r2SCAN molecular dynamics gives the recoil ejection of AlF2 from the surface of reconstructed OH-terminated amorphous Al2O3 after addition of HF at 1.8 per nm² (kick along the outward normal to the group AlF2 as a whole, which has 2 Al-O bonds to the surface and whose Al lies 1.68 Å below the highest atom, 1.11 nm² cell at 0 K, one trajectory after a recoil of 18.77 eV, the departing fragment being the kicked atoms with any ligands that hung on them, less any that have broken away) (remark: may be off, as the trajectory didn't conserve energy well; a learned potential made the glass) a peak binding force on the escaping fragment of 4.86 eV/Å and an elevation gain of the outgoing fragment where the pull-back force peaks of 4.91 Å.